Simulation summary

Q: What does r2SCAN give for KMoAsO6 [P312]?
A: The magnetic moment per atom is 0.00 Bohr magnetons per atom.

Task: estimate the a learned potential, on a structure that the potential relaxed and DFT didn't result for NaPd2H2 [I4/mmm].
Answer: V_MLIP (MLIP-relaxed geometry, not DFT-relaxed) 13.56 Å3/atom, MLFF formation energy E_form of the MLFF-optimised structure without DFT re-optimisation -0.135 eV per atom and ΔE_MLIP vs. competing phases (MLIP-relaxed, not DFT-relaxed) 58 meV per atom

Task: estimate the r²SCAN+rVV10 result for YBiO2Br2 [Pmma].
Answer: cell volume per atom 20.5 Å3/atom

Task: estimate the r2SCAN result for KInSiTe4 [I-4].
Answer: cell volume per atom 37.8 Å3/atom

Q: What does PET-OMat, Reuss's bound at 300 K, on a structure that the potential relaxed and DFT didn't give for DyHg [Pm-3m]?
A: The MLFF Reuss bound on the bulk modulus at T = 300 K is 60.4 GPa.

Task: estimate the r2SCAN result for Pt3HgGa2 [P6/mmm].
Answer: line resistivity at 8 nm linewidth and 300 K (square cross-section, r2SCAN) 10.4 micro-ohm cm

Q: What does r2SCAN give for Ca2TiO4 [Pbca]?
A: The magnetic moment per atom is 0.00 Bohr magnetons per atom.

Q: What does r2SCAN give for WAlGe [P3212]?
A: The ΔH_f is -0.08 eV per atom.